Task: estimate the PET-OMat-S (machine-learned potential) result for ZnNiFeTi [F-43m].
Answer: shear modulus (VRH average) 75.77 GPa, Young's modulus (Voigt–Reuss–Hill average) 196.9 GPa, elastic modulus C11 229.9 GPa, elastic modulus C12 130.4 GPa, elastic modulus C44 100.5 GPa and νH 0.299

Q: What does PET-OMat-S+D3(BJ) (machine-learned potential) give for In2SeS [Cm] (remark: doubtful: it relaxed to a cell whose proportions differ from the given one's by over 8%)?
A: The shear modulus (VRH average) is 16.61 GPa, the Young's modulus (Voigt–Reuss–Hill average) is 42.99 GPa and the νH is 0.294.

Task: estimate the vdW-DF-cx result for PbBaI [R-3m].
Answer: shear modulus (VRH average) 7.67 GPa, Young's modulus (Voigt–Reuss–Hill average) 20.14 GPa, elastic modulus C11 34.81 GPa, elastic modulus C12 19.69 GPa, elastic modulus C13 12.91 GPa and elastic modulus C33 16.97 GPa

Task: estimate the SevenNet-0 (machine-learned potential) result for GaZn3Y3La [R-3m] (R-3m ordered phase, 50% dissimilar pairs).
Answer: shear modulus (VRH average) 17.85 GPa, Young's modulus (Voigt–Reuss–Hill average) 48.56 GPa, maximum zone-centre phonon frequency ω_max of the modelled cell 128.8 cm-1, energy measured from that of the R3m ordering with an unlike-pair fraction of 50% 2.578 meV per atom, νH 0.360 and longitudinal wave velocity of the polycrystalline aggregate 3.748 km/s

Task: estimate the PET-OMat-S (machine-learned potential) result for AgGe2As3 [Imm2].
Answer: shear modulus (VRH average) 21.61 GPa, Young's modulus (Voigt–Reuss–Hill average) 57.20 GPa, νH 0.324, longitudinal wave velocity of the polycrystalline aggregate 3.957 km/s, isotropic aggregate VS 2.021 km/s and ΘD (elastic) 230.5 K

Task: estimate the PET-OMat-S (machine-learned potential) result for RhCoAgF6 [P312].
Answer: shear modulus (VRH average) 14.87 GPa, Young's modulus (Voigt–Reuss–Hill average) 40.18 GPa, elastic modulus C11 85.40 GPa, elastic modulus C12 47.79 GPa, elastic modulus C13 33.68 GPa and elastic modulus C33 42.79 GPa

Task: estimate the rVV10 result for AlGa3S4Br4 [Cm].
Answer: shear modulus (VRH average) 14.33 GPa, Young's modulus (Voigt–Reuss–Hill average) 35.59 GPa and νH 0.242

Task: estimate the EAM (force field) result for Cu2NiCo2 [C2/m].
Answer: shear modulus (VRH average) 67.15 GPa, Young's modulus (Voigt–Reuss–Hill average) 175.0 GPa, νH 0.303, longitudinal wave velocity of the polycrystalline aggregate 5.172 km/s, isotropic aggregate VS 2.748 km/s and ΘD (elastic) 406.9 K

Task: estimate the SevenNet-0 (machine-learned potential) result for Zr3N [P6322].
Answer: shear modulus (VRH average) 41.38 GPa, Young's modulus (Voigt–Reuss–Hill average) 112.7 GPa, elastic modulus C11 189.1 GPa, elastic modulus C12 105.2 GPa, elastic modulus C13 112.9 GPa and elastic modulus C33 187.0 GPa

Q: What does PET-OMat-S (machine-learned potential) give for NiTi3Te6 [R-3]?
A: The shear modulus (VRH average) is 30.79 GPa, the Young's modulus (Voigt–Reuss–Hill average) is 77.16 GPa, the elastic modulus C11 is 92.87 GPa, the elastic modulus C12 is 33.00 GPa, the elastic modulus C13 is 35.33 GPa and the elastic modulus C33 is 76.96 GPa.

Task: estimate the Stillinger-Weber (force field) result for Zn4S2SeTe [Ama2].
Answer: shear modulus (VRH average) 35.91 GPa, Young's modulus (Voigt–Reuss–Hill average) 94.58 GPa, maximum zone-centre phonon frequency ω_max of the modelled cell 429.7 cm-1, energy per atom referenced to the I-42m atomic arrangement 13.56 meV per atom, νH 0.317 and longitudinal wave velocity of the polycrystalline aggregate 5.271 km/s

Task: estimate the MACE-MPA-0 (machine-learned potential) result for Cu3MoTe4 [P-43m].
Answer: shear modulus (VRH average) 17.83 GPa, Young's modulus (Voigt–Reuss–Hill average) 43.03 GPa, elastic modulus C11 49.42 GPa, elastic modulus C12 11.97 GPa, elastic modulus C44 17.25 GPa and νH 0.207